Computed values

Ru(Me-amd)2(CO)2 adsorbed on Ru(0001) precovered with 23.9 B per nm², 1.59 nm² cell, Me-amd: N,N'-dimethylacetamidinate
functional: RPBE//rev-vdW-DF2
remark: the same calculation in rev-vdW-DF2 missed its lab check on clean surfaces; the surface itself rearranges; the search may have missed a lower arrangement of the layer
adsorption energy E_ads (negative = bound): -0.61 eV

nickel monosilicide (NiSi) (Pnma), C trapped at a vacancy of Si
functional: r2SCAN+rVV10 on rescaled r2SCAN geometries
remark: not checked against measurements
log10 of the vacancy concentration per host atom required to trap 50% of the C at 100 °C: -22.7
log10 of the vacancy concentration per host atom required to trap 50% of the C at 400 °C: -12.8
log10 of the vacancy concentration per host atom required to trap 50% of the C at 800 °C: -8.2

the reaction CH3NH2* → CH3NH* + H* on Al/Cu-terminated θ-CuAl2(101)
functional: r2SCAN+rVV10//rev-vdW-DF2
remark: not checked against measurements
energy change of the surface reaction, each species adsorbed on its own: -0.44 eV

polar Pca2_1 HfO₂(001) slab between the Ti faces of two TiN(111) electrodes shorted together, 8 cation planes thick, rock-salt TiN strained to fit the film, abrupt single-domain model, polarization counted from cubic fluorite, with 1/2 O removed for each outermost cation at its top interface, polarized away from the top interface
functional: RPBE on r2SCAN+rVV10 geometries
remark: the same calculation in HSE06 missed its lab check
conduction-band offset from the electrode Fermi level (P away from the interface): 1.14 eV
Schottky barrier for electrons ΦBn (P toward the contact): 1.19 eV
depth of the valence-band maximum below the electrode Fermi level (P away from the interface): 3.42 eV
p-type Schottky barrier with polarisation pointing towards the interface: 3.37 eV

CH₃NH₂(a) → CH₂NH₂(a) + H(a) on the Pt(111) facet
functional: optB88-vdW//rev-vdW-DF2
remark: the same calculation in rev-vdW-DF2 missed its lab check
transition-state energy relative to the adsorbed reactant: 1.19 eV
ETS relative to the gas-phase reactant: -0.25 eV

CCTBA adsorbate on a pristine rhodium(111) surface, coverage 1.01 per nm², intact
functional: rev-vdW-DF2
remark: the same calculation in r2SCAN+rVV10 missed its lab check; partly dissociated, with a bond stretched by over 18%; at best metastable, as a reacted form is lower in r2SCAN+rVV10
adsorption energy (negative if bound): -5.79 eV

loss of one H from BHOC(CH₃)(CHC(CH₃)(O))* to form BOC(CH₃)(CHC(CH₃)(O))* and H* on molybdenum (111)
functional: harmonic transition-state theory on r2SCAN+rVV10//rev-vdW-DF2
remark: the same calculation in rev-vdW-DF2 missed its lab check on barriers
base-10 logarithm of the forward reaction rate constant in s⁻¹ at 200 °C: 11.6
base-10 logarithm of the forward reaction rate constant in s⁻¹ at 300 °C: 11.9
base-10 logarithm of the forward reaction rate constant in s⁻¹ at 400 °C: 12.1
log10 of the site-normalized backward rate constant in s⁻¹ at unit coverages, 300 °C: 10.5

Ti diffusion along the coincidence interface of Ir(111) with Ti-terminated TiN(111), matched at 16:13 surface cells, rotated by 13.9°, TiN strained by 0.8% and 0.8%
functional: GGA-PBEsol
remark: the same calculation in r2SCAN missed its lab check; an idealized interface; metastable, as the host can rebuild around the defect
segregation energy referenced to the solute's lowest-energy site in bulk Ir (negative values favor segregation): 0.14 eV